Simulation summary

Compound, Space group, System, Functional, Result
Ti2GeO6, #21, lattice fixed to that of Ti2SnO6, DFT-PBE, lowest optical-branch frequency at the BZ center (negative for an imaginary mode) 116.0 1/cm; average high-frequency dielectric constant 3.321
HfZrTi2O8, #25, +2.4% uniaxial strain parallel to [001], MACE-MPA-0+D3(BJ) (machine-learned potential), lowest optical-branch frequency at the BZ center (negative for an imaginary mode) -121.1 1/cm
B3N2P, #44, -, MACE-MPA-0 (machine-learned potential), lowest optical-branch frequency at the BZ center (negative for an imaginary mode) 273.4 1/cm
BaCaSn2O6, Amm2, -, rigid-ion Morse (force field), lowest optical-branch frequency at the BZ center (negative for an imaginary mode) 52.62 1/cm
cubic BaZrO3, #221, -, DFT-PBEsol, lowest optical-branch frequency at the BZ center (negative for an imaginary mode) 109.4 1/cm
RbScOSe, #25, -, DFT-PBEsol, lowest optical-branch frequency at the BZ center (negative for an imaginary mode) 64.74 1/cm
Hg2SSe, R-3m, -, DFT-PBE, lowest optical-branch frequency at the BZ center (negative for an imaginary mode) -108.6 1/cm
PbTe, #194, (0001) in-plane biaxial strain of -4.5%, GFN1-xTB (tight binding), lowest optical-branch frequency at the BZ center (negative for an imaginary mode) 39.49 1/cm
CaCu3Os4O12, #204, -, MACE-MPA-0 (machine-learned potential), lowest optical-branch frequency at the BZ center (negative for an imaginary mode) 93.21 1/cm
TaRuCo2, #123, -, r2SCAN+rVV10, lowest optical-branch frequency at the BZ center (negative for an imaginary mode) 146.6 1/cm
Au2Zn, #227, -, PET-MAD-S 1.6 (machine-learned potential), lowest optical-branch frequency at the BZ center (negative for an imaginary mode) -61.55 1/cm
FeZn3Ni3Ge, P4mm, -, MACE-MPA-0 (machine-learned potential), lowest optical-branch frequency at the BZ center (negative for an imaginary mode) 87.67 1/cm
GeTiO4, #65, -, SCAN, lowest optical-branch frequency at the BZ center (negative for an imaginary mode) 148.8 1/cm
ordered Zr0.5Hf0.5O2, #14, -2.25% uniaxial strain parallel to [001], MACE-MPA-0+D3(BJ) (machine-learned potential), lowest optical-branch frequency at the BZ center (negative for an imaginary mode) 83.38 1/cm
HfSnS2Se2, #156, -1.5% uniaxial strain parallel to [11-20], SevenNet-l3i5+D3(BJ) (machine-learned potential), lowest optical-branch frequency at the BZ center (negative for an imaginary mode) 19.48 1/cm
Ca2MnZnO6, #123, -, PET-OMat-S (machine-learned potential), lowest optical-branch frequency at the BZ center (negative for an imaginary mode) -70.54 1/cm